Task: estimate the DFT-PBEsol result for strontium tetrasulfide (C2/c).
Answer: Debye temperature (elastic) 194.9 K

Q: What does GFN1-xTB (tight binding) give for ordered InAs0.8Sb0.2 (Imm2)?
A: The volume per atom is 29 Å3/atom.

Q: What does SG4 give for NaCa4B3N6 (Im-3m)?
A: The average electron effective mass is 0.39 m₀.

Task: estimate the r2SCAN+SOC result for Nb3Ir (Pm-3n).
Answer: density of states N(E) averaged over approximately EF ± 0.2 eV 0.572 states/eV per atom

Q: What does DFT-PBEsol give for ZrMoV4 (F-43m)?
A: The density of states N(E) averaged over approximately EF ± 0.2 eV is 1.442 states/eV per atom, the isotropic shear modulus μ (Hill approximation) is 27.07 GPa, the Young's modulus (Voigt–Reuss–Hill average) is 77.52 GPa, the stiffness matrix element C11 is 213.9 GPa, the stiffness matrix element C12 is 176.4 GPa and the stiffness matrix element C44 is 34.61 GPa.

Q: What does DFT-PBEsol give for MgCd2S2Se (I-4m2) (+1.6% biaxial strain in the (001) plane) (remark: without LO-TO splitting)?
A: The highest Γ-point phonon frequency is 336 cm⁻¹.

Q: What does DFT-PBEsol give for LaLi4In (Cmmm)?
A: The isotropic aggregate VP is 3.768 km/s, the speed of sound (shear waves, polycrystal) is 2.141 km/s and the Debye temperature (elastic) is 253.7 K.

Q: What does DFT-r2SCAN give for In2TeSeH2 (P-6m2)?
A: The E_f is 0.2 eV/atom.

Task: estimate the revTPSS result for Ti4Pd (I4/mmm).
Answer: density of states N(E) averaged over approximately EF ± 0.2 eV 1.357 states/eV per atom

Experiment gives unstrained TiO2 (rutile, P42/mnm) a highest zone-centre phonon of 826 cm⁻¹ (single crystal, B2g mode).
Q: What does DFT-PBEsol give for titanium dioxide-II (Pbcn) (+2.4% uniaxial strain along [010], other dimensions held) (remark: without LO-TO splitting)?
A: The highest Γ-point phonon frequency is 788 cm⁻¹.

Task: estimate the r2SCAN+D3(BJ)-ATM result for CdIn4P4Se (R3m) (+2.4% shear strain between [1-100] and [11-20]).
Answer: calculated bandgap 0.8 eV

Q: What does DFT-r2SCAN give for TiTaCr4 (F-43m) (-2% biaxial strain in the (110) plane)?
A: The density of states N(E) averaged over approximately EF ± 0.2 eV is 0.565 states/eV per atom, the E_strained − E_unstrained is 12.75 meV/atom and the mean in-plane normal stress in the tension-positive convention is -7.724 GPa.